Simulation summary

The (10-10) surface of TaNbN2 [P-62m] (14.6 Å film) was studied in r²SCAN+SOC (remark: doubtful: it includes the strain energy of another functional's geometry), where its surface energy equals 3.32 J/m2.
Within r²SCAN+SOC, the As1 Au1 Sr1(11-20) surface [P-6m2, no. 187] (6.7 Å slab) (remark: doubtful: it includes the strain energy of another functional's geometry) is found to have a surface energy of 0.86 J/m2.
Within LDA, the Pb1 Se2 Sn1(101) surface [P4/nmm, no. 129] (8.0 Å slab) (remark: doubtful: it includes the strain energy of another functional's geometry) is found to have a surface energy of 0.45 J/m2.
Within r2SCAN, the Cu1 Ir1(001) surface [P4/nmm, no. 129] (14.0 Å slab) is found to have a surface energy of 3.62 J/m2.
Within PET-OMAD-S (machine-learned potential), the Ru1 Ta3 W2(110) surface [P4/mmm, no. 123] (9.0 Å slab) is found to have a surface energy of 3.00 J/m2.
Within BLYP, the C1 K1 N1 O1(11-20) surface [R3m, no. 160] (10.4 Å slab) is found to have a surface energy of 0.19 J/m2.
Within r2SCAN, the Ir2 Si1(311) surface [Fm-3m, no. 225] (11.8 Å slab) is found to have a surface energy of 2.48 J/m2.
Within PBEsol, the (010) surface of In2Ga3PAs4 [Imm2] (10.2 Å film) is found to have a surface energy of 0.66 J/m2.
Within HSE06, the (001) surface of BaNiGa2 [Cmcm] (14.1 Å film) (remark: doubtful: it includes the strain energy of another functional's geometry) is found to have a surface energy of 0.87 J/m2.
the Ga1 N1 Ti3(100) surface [P4/mbm, no. 127] (11.3 Å slab) was studied in r2SCAN, where its surface energy equals 2.22 J/m2.
the Cr1 Ru3(0001) surface [P6_3/mmc, no. 194] (8.4 Å slab) was studied in PBEsol, where its surface energy equals 2.78 J/m2.
the In8 Sr1(100) surface [I4/mmm, no. 139] (14.7 Å slab) was studied in PET-OMAD-S (machine-learned potential), where its surface energy equals 0.44 J/m2.
Within r2SCAN, the Co3 Fe3 Ni2 Pt2(110) surface [P4mm, no. 99] (5.9 Å slab) is found to have a surface energy of 2.36 J/m2.
Within PBEsol, the Pt1 Rh3(110) surface [P4/mmm, no. 123] (7.6 Å slab) is found to have a surface energy of 2.65 J/m2.
The (001) facet of caesium borohydride (CsBH4) [F-43m, no. 216] (10.8 Å slab) was studied in HSE06, where its surface energy equals 0.08 J/m2.
Within PET-OMat-S (machine-learned potential), the Cu2 Ge1 Se1 Te2(100) surface [Imm2, no. 44] (4.2 Å slab) is found to have a surface energy of 0.27 J/m2.